## rutile GeO2 (P42/mnm)
GW (G0W0 from PBEsol) results
computed band gap: 3.67 eV
experiment: band gap 4.68 eV (rutile)

## W₂MoSi₆ (C2/m, monoclinic), under biaxial strain of +1.5% in the (001) plane, other dimensions fixed
DFT-PBEsol results
computed band gap: 0.00 eV

## SbB2N3 (Fmm2), on the lattice of AlB2N3
DFT (LDA) results
computed band gap: 0.00 eV

## Mg₂CdZn₃O₆ (Cm, monoclinic), uniaxially strained by -2.25% along [001]
HSE06@PBE results
computed band gap: 2.83 eV

## spinel ZnGa₂O₄
optB88-vdW results
computed band gap: 2.85 eV

## GaAlAsSb (R3m), +1% biaxial strain in the (10-10) plane
HSE06@PBE results
computed band gap: 0.90 eV

## W₃VS₈ (Pmm2, orthorhombic), sheared by +3.6% between the [001] and [100] axes
DFT (LDA) results
computed band gap: 0.00 eV

## NaSe₂NbO₇ (Cmcm, orthorhombic)
r²SCAN+D3(BJ) results
computed band gap: 2.83 eV